With rVV10, we obtain for a freestanding sheet of MnAs₂F₁₂ in P1̄, triclinic (1-layer) an ionisation energy of 8.03 eV.
Calculations on the (11-20) surface of Rb2NaIrCl6 in P-3m1 (10.5 Å film) with BLYP yield an ionisation energy of 4.94 eV.
With HSE, we obtain for ZnHg₃Se₂Te₂(112̄0) surface in R3m, rhombohedral (11.0-Å-thick slab) an ionisation energy of 5.53 eV.
Calculations on SrS₃(100) surface in Aea2, orthorhombic (10.1-Å-thick slab) with DFT-LDA yield an ionisation energy of 4.63 eV.